* aluminium nitride (AlN), C_N–H_i pair, charge +1, spin 1/2, about Cs symmetry, nucleus: N with 4 Al at 1.84 to 1.92 Å, 3.18 Å from the atom with the most spin: HSE06 spin-up minus spin-down p occupation in the atom's PAW sphere 0.035 electrons
* N adlayer on the Si-terminated NbSi2(10-12) surface, simulation cell of 1.53 nm² in the surface plane: rev-vdW-DF2 (remark: not checked against measurements; the surface itself rearranges; at best metastable in rev-vdW-DF2; may be far too high, as forms that rebuild the surface were set aside) E_f per adsorbate at 14.3 nm⁻² (average, referenced to N2(g)) -0.69 eV, E_f per adsorbate at 15.0 nm⁻² (average, referenced to N2(g)) -0.63 eV
* PH2(ads) on IrAl(110) with Al/Ir termination: rev-vdW-DF2 (remark: this method missed its lab check) formation energy relative to PH3(g) and H2(g) -1.97 eV
* a-In-Ga-O (cation ratio In:Ga = 1:1), O vacancy (charge +1; the missing O was bonded to 3 In and 1 Ga; nearest metals In at 2.1 Å, In at 2.2 Å, In at 2.5 Å, Ga at 3.2 Å and Ga at 3.2 Å): HSE06 (remark: not checked against measurements; a learned potential made the glass) energy relative to the average of the states with one more and one fewer electron (positive means this form is never stable) 0.98 eV
* gamma-magnesium silver antimonide, r2SCAN lattice parameters and atomic positions: r2SCAN with spin–orbit coupling + Boltzmann transport with a constant mean free path (remark: the same calculation in r2SCAN missed its lab check; without dispersion, so weakly bound layers or chains may lie too far apart; the mean Hall coefficient's sign depends on the scattering that is assumed) weak-field ordinary Hall coefficient at 295 K -7.43 ×10⁻¹⁰ m³/C
* bare anatase TiO2(101), reaction SiMe3(NMe2) → SiMe3* + NMe2* (dissociative adsorption), 1.16 nm² cell: r2SCAN+rVV10 zero-point energy correction to the activation energy from the adsorbed state -0.03 eV, ZPE correction to the apparent activation barrier, measured from the separated reactants -0.04 eV, zero-point vibrational energy (ZPVE) correction to the adsorption energy of the reactant before it reacts -0.01 eV, ZPE correction to the reaction energy, separated reactants → product -0.01 eV
* bare Pt(111), tetrakis(dimethylamido)hafnium adsorbed on a full inhibitor layer of 3-hexyne (bound by hexyne → C6H9* + ½ H2; 3.0 per nm²), less one molecule per cell,, 1.67 nm² cell: transition-state theory on rev-vdW-DF2//r2SCAN+rVV10 (remark: not checked against measurements; with estimated vibrations) Arrhenius activation energy of molecular desorption at 250 °C 0.78 eV, log10(k_des/s⁻¹) for molecular desorption at 150 °C 9.7, log10(k_des/s⁻¹) for molecular desorption at 250 °C 11.5, log10(k_des/s⁻¹) for molecular desorption at 350 °C 12.7
* F on O's site in amorphous In-Ga-Zn oxide (In:Ga:Zn = 2:1:2), at an O site originally bonded to Zn at 1.88 Å, Ga at 2.07 Å, In at 2.16 Å, In at 2.34 Å: r2SCAN (remark: a learned potential made the glass; not checked against measurements; one site in one model; in a larger cell the conduction band may take its electrons) Ec − ε(+/-) -0.86 eV
* amorphous In-Ga-Zn oxide (In:Ga:Zn = 2:3:1), O atom (bonded to 2 In and 1 Zn; 2.83 Å from the defect) at interstitial H (charge -1; as H on metal; nearest metals In at 1.8 Å, In at 2.1 Å, Ga at 2.9 Å, In at 3.0 Å and Ga at 3.4 Å): r2SCAN (remark: such values missed their lab check; a learned potential made the glass; usually not the lowest form at this charge) ¹⁷O QCC (C_Q) 5.17 MHz, EFG asymmetry parameter η 0.27
* fluorinated rutile SnO2(110), with 9.3 F per nm², reaction Sn* + 4 F* + 2 SiH4(g) → Sn vacancy + SnH2F2(g) + 2 SiH3F(g) at a top Sn atom (originally bonded to 5 O and 1 F), 1.29 nm² cell: HSE06-D3(BJ)//r2SCAN+rVV10 (remark: r2SCAN+rVV10 missed its lab check on which materials etch; sensitive to the slab's thickness) net reaction energy per atom removed 3.91 eV
* elemental tantalum (Ta) in Im-3m, no. 229, (112)[-1-11] shear loading, all other σij = 0: RPBE (remark: not checked against measurements; in r2SCAN an instability sets in before the peak) engineering shear strain γ at the ideal shear strength 19.1 %
* H2S/hydroxylated m-HfO2(001), bridging OH density 7.6 nm⁻², adsorbed as the whole molecule, 0.95 per square nanometre: r2SCAN+rVV10 (remark: not checked against measurements) adsorption energy (negative if bound) -0.67 eV
* gaseous NiCl2(SMe2), name: dichloro(dimethyl sulfide)nickel: ωB97M-V//ωB97X-D3(BJ) (remark: not checked against measurements; a ground state's spin is unsure; spin-contaminated) adiabatic ionisation potential (AIP) 9.31 eV
* CH2C(C)CH2(a) → CH2C(C)CH(a) + H(a) on the Ru(10-11) facet: harmonic transition-state theory on rev-vdW-DF2 (remark: this method missed its lab check on barriers) lg(k_fwd/s⁻¹) at 200 °C 8.4, lg(k_fwd/s⁻¹) at 300 °C 9.2, lg(k_fwd/s⁻¹) at 400 °C 9.7, log10 of the reverse rate constant in s⁻¹ at 300 °C, per site at unit coverages 6.9
* ligand-elimination step Ir(CH2CHCH2)* + O* → Ir* + CH2CH(CH2)O* on Ir(111): RPBE//rev-vdW-DF2 (remark: this method puts whole depositions too far uphill) reaction energy for separately adsorbed reactants and products 1.40 eV
* amorphous Ga-Zn oxide (Ga:Zn = 5:1), Ga atom (neighbours O at 1.88, 1.94, 1.97 and 1.98 Å; H at 1.68 Å; nearest metal Ga at 2.81 Å; 1.68 Å from the defect) at interstitial H (charge -1; as H on metal; nearest metals Ga at 1.7 Å, Ga at 2.0 Å, Ga at 2.5 Å, Zn at 2.9 Å and Ga at 3.1 Å): LAK on r2SCAN geometries (remark: such values missed their lab check; a learned potential made the glass; usually not the lowest form at this charge) ⁷¹Ga C_Q -10.4 MHz, EFG asymmetry parameter η 0.76
* Ge-substituted Pca2₁ Hf0.25Zr0.75O2, 6.25% of cation sites, zero stress, one Zr23Hf7Ge2O64 special quasirandom structure (SQS): r2SCAN+rVV10 average Bader charge of Ge 2.52 e, average Bader charge of Zr 2.69 e, average Bader charge of Hf 2.73 e, average Bader charge of O -1.34 e
* hafnon (hafnium(IV) silicate), point defect H_i, total magnetic moment 1 μB for q = 0 and 0 μB for q = -1: DD-r2SCAN (remark: one charge is never the lowest (negative U)) configuration-coordinate difference ΔQ between the q = 0 and q = -1 equilibrium geometries 3.04 amu^½ Å, largest atomic displacement between the 0 and -1 charge states 0.74 Å
* NH2/NH-terminated β-Si3N4(0001) (6.0 NH2 nm⁻², 6.0 NH nm⁻²), reaction N-SiH2Cl* + N2H4 → N-SiH2(NHNH2)* + HCl (co-reactant's ligand exchange; following N-H* + SiH2Cl2 → N-SiH2Cl* + HCl; the grafted Si is bonded to one NH of the surface), 1.50 nm² slab cell: ωB97M-V//r2SCAN+rVV10 (remark: not checked against measurements; other bonds change too) reaction energy after desorption of the gaseous product, relative to the separated reactants 0.46 eV, reaction energy ΔE, separated reactants → adsorbed products (before desorption) -0.49 eV, ΔE_des of the gaseous product 0.95 eV
* gaseous BiO, name: bismuth monoxide: CCSD(T)//ωB97X-D3(BJ) (remark: not checked against measurements) vertical IP 7.94 eV, adiabatic ionisation potential (AIP) 8.03 eV, vertical first electron affinity 1.01 eV, electron affinity (adiabatic) 1.18 eV, vertical electron detachment energy of the anion 1.11 eV
* 4H-SiC in P63mc, Ti on Si's site next to a vacancy of C, 4H polytype, charge -1, spin 1/2, on the hexagonal site of C and the quasi-cubic site of Si, about Cs symmetry, nucleus: Ti with 3 C at 2.07 to 2.19 Å and 1 Si at 2.63 Å, part of the defect and with the most spin: DD-PBE0 on HSE06 geometries (remark: not checked against measurements) CQ(⁴⁷Ti) -5.40 MHz
* an O vacancy in amorphous InGaZnO4, 168-atom sample no. 4: HISS (remark: a learned potential made the glass; not checked against measurements; the highest saddle's energy is only estimated) migration energy for long-range transport measured from the global-minimum site, charge state +2 1.65 eV
* tungsten monocarbide (WC) in P-6m2, no. 187, WC structure, under uniaxial tensile stress along [2-1-10]: r2SCAN (remark: not checked against measurements) nominal tensile strain at the stress maximum 25 %
* cubic boron monoarsenide, point defect Si_i, defect charge +2, concentration 1e20 cm⁻³, carrier-phonon scattering not included: HSE06 (partly with r2SCAN force constants) + T-matrix and Boltzmann transport (remark: the same calculation in r2SCAN missed its lab check on dopants that give free carriers; from a small supercell, whose images affect the defect strongly) κph at room temperature for a 20 nm phonon-boundary scattering length 15.9 W/mK, κph at room temperature for a 100 nm phonon-boundary scattering length 35.8 W/mK, κph at room temperature for a 1000 nm phonon-boundary scattering length 70.6 W/mK
* rock salt Al0.67Sc0.33N with Zn on 4.17% of the cation sites and Ti on 4.17% of the cation sites, stress-free, one quasi-random Al28Sc16Ti2Zn2N48 cell: r2SCAN+rVV10 (remark: this method missed its lab check) total energy relative to the wurtzite structure 88.0 meV per formula unit
* Cd-doped wurtzite ZnO with Cd on 4.17% of cation sites, unstressed single-domain crystal, disorder represented by a single Zn46Cd2O48 quasirandom cell: PBEsol (remark: not checked against measurements) piezoelectric coefficient e33 1.26 C/m2, piezoelectric coefficient e31 -0.65 C/m2, piezoelectric coefficient e15 -0.50 C/m2, effective piezoelectric stress coefficient e31,f of a clamped film -1.30 C/m2
* Ruddlesden–Popper (RP) compound Ba2TiO4, (001) film at 0% biaxial strain, space group Fmm2: r2SCAN+rVV10 (remark: not checked against measurements) average bond length at the Ba sites 2.793 Å, shortest nearest-neighbour bond length at Ba sites 2.740 Å, effective coordination number (ECN) of barium 8.9, maximum atomic displacement of Ba relative to its ideal position 0.06 Å, average bond length at the Ti sites 1.980 Å, shortest nearest-neighbour bond length at Ti sites 1.929 Å
* amorphous In2O3, O atom (bonded to 3 In; 2.92 Å from the defect) at interstitial H (charge -1; as a hydroxyl; nearest metals In at 2.7 Å, In at 2.7 Å, In at 2.8 Å, In at 3.0 Å and In at 3.1 Å): r2SCAN (remark: not checked against measurements; a learned potential made the glass; it may ionize in a larger cell; metals trap two of the electrons, and in HSE06 such forms are almost never as stable as charge +1; without the cell's charged background, about 0.2 eV higher per unit of positive charge; with the core hole its sign may differ) O 1s BE shift (initial state only) vs. mean O BE of the defect-free film 0.07 eV, initial-state O 1s core-level shift (CLS) from the same atom's binding energy in the pristine structure -0.06 eV
* H-covered Si(001)-2×1, reaction GeH2(g) + H* → GeH3* (insertion in a surface bond) at a surface Ge atom next to Si, 2.36 nm² cell: HSE06-D3(BJ)//r2SCAN+rVV10 (remark: not checked against measurements) adsorption energy before reaction (negative if bound) -1.13 eV, energy of the product relative to the separated reactants -2.42 eV
* clean alpha-Al2O3 (0001), ordered monolayer of the thiol C12H10S (R-SH → RS* + H*, R = biphenyl-4-yl, H* on a surface anion), areal density 5.11 nm⁻², 2-molecule supercell: r2SCAN+rVV10 on rev-vdW-DF2 geometries (remark: this kind of calculation missed its lab check; such changes were mostly too negative) surface-dipole contribution to the work function change on coating (vacuum-level step, no band bending) 0.66 eV
* an O vacancy in amorphous In-Ga-Zn oxide (In:Ga:Zn = 2:1:3), 162-atom sample no. 4: r2SCAN (remark: a learned potential made the glass; not checked against measurements) average relative energy across all O sites, each only locally relaxed, with the most stable configuration found as zero, charge +2 1.71 eV, standard deviation of the energy over all O sites at charge +2, each only locally relaxed 0.62 eV
* detachment of (CH3)3CNH from the Mo center of Mo((CH3)3CNH)(NH3)* yielding Mo(NH3)* and (CH3)3CNH* on the Mo/N termination of β-Mo2N(001): rev-vdW-DF2 TS Mo···N distance (bond cleavage) 3.12 Å, imaginary frequency of the transition state (magnitude, rigid slab) 80 cm-1, net Bader charge on the adsorbate in the activated complex -0.20 e, ZPE correction to the forward barrier -0.03 eV